Computed values

With PBE+D3(BJ), we obtain for monoclinic Ta2PdS6 (space group C2/m, no. 12) (-1.5% uniaxial strain along [010]) a DOS within ~0.2 eV of EF of 0.142 states/eV per atom, a strain energy Es of 2.401 meV atom⁻¹ and a uniaxial stress (+ tensile, − compressive) of -2.727 GPa. With r2SCAN meta-GGA, we obtain for orthorhombic BaSrRu2O6 (space group Imm2, no. 44) (+1% biaxial strain in the (001) plane) a DOS within ~0.2 eV of EF of 0.218 states/eV per atom, an electron spin polarization in an energy window around EF of -92.21 % and a maximum local spin moment of 1.090 μ_B.